First-principles data

When O-vacancy defect near the interface of an amorphous Hf$_{0.5}$Zr$_{0.5}$O$_2$ film on amorphous SiO$_2$ (0.3 Å into the amorphous Hf0.5Zr0.5O2 from interface 1, total charge 0, reaction: the O vacancy + H2 → 2 H on its cations) is calculated with r2SCAN + harmonic transition-state theory (remark: one path at one site in one model; the H2 is bound to the site; only H's modes are counted; no tunnelling; not checked against measurements), the deuterium kinetic isotope effect (k$_H$/k$_D$) for the backward reaction at 125 °C is 2.0 and the deuterium kinetic isotope effect (k$_H$/k$_D$) for the backward reaction at 400 °C is 1.6.

When a Si dangling bond (backed by two O and one Si) near the interface of SiO2 on Si(111) (1.4 Å into the amorphous SiO2 from interface 1, total charge +1, reaction: Si-H + H in a bond of the channel → bare Si + H2) is calculated with r2SCAN + harmonic transition-state theory (remark: one path at one site in one model; only H's modes are counted; no tunnelling; the same calculation in HSE06 missed its lab check), the deuterium kinetic isotope effect (k$_H$/k$_D$) for the backward reaction at 125 °C is 3.6 and the deuterium kinetic isotope effect (k$_H$/k$_D$) for the backward reaction at 400 °C is 2.6.

When a regular Al-O bond near the interface of amorphous Al$_2$O$_3$ on SnO(001) (0.4 Å into the amorphous Al2O3 from interface 1, total charge 0, reaction: Al-O + HF → Al-F + H-O) is calculated with r2SCAN+rVV10 + harmonic transition-state theory (remark: one path at one site in one model; the bonds that change differ from those named; an end point may not be fully relaxed; may include a change elsewhere in the stack; more than one step, with one saddle converged; HSE06 and r2SCAN have different tops; only H's modes are counted; no tunnelling; not checked against measurements), the deuterium kinetic isotope effect (k$_H$/k$_D$) for the backward reaction at 125 °C is 4.1 and the deuterium kinetic isotope effect (k$_H$/k$_D$) for the backward reaction at 400 °C is 2.5.

When a Ge dangling bond backed by two Si and one Ge near the interface of SiO$_2$ on relaxed Si$_{0.5}$Ge$_{0.5}$(001) (0.5 Å into the Si0.5Ge0.5 from interface 2, total charge +1, reaction: Ge-H → bare Ge + H in a nearby bond) is calculated with r2SCAN + harmonic transition-state theory (remark: one path at one site in one model; the products have a lower arrangement; only H's modes are counted; no tunnelling; the same calculation in HSE06 missed its lab check), the deuterium kinetic isotope effect (k$_H$/k$_D$) for the backward reaction at 125 °C is 1.9 and the deuterium kinetic isotope effect (k$_H$/k$_D$) for the backward reaction at 400 °C is 1.6.

We ran r2SCAN + harmonic transition-state theory on a dangling bond of Ge3≡Ge• type near the Ge(001)/GeO$_2$ interface (1.5 Å into the Ge from interface 2, total charge 0, reaction: Ge-H + H2O → Ge-OH + H2) (remark: one path at one site in one model; the products have a lower arrangement; only H's modes are counted; no tunnelling; not checked against measurements) and found that its deuterium kinetic isotope effect (k$_H$/k$_D$) for the backward reaction at 125 °C is 2.5 and its deuterium kinetic isotope effect (k$_H$/k$_D$) for the backward reaction at 400 °C is 2.3.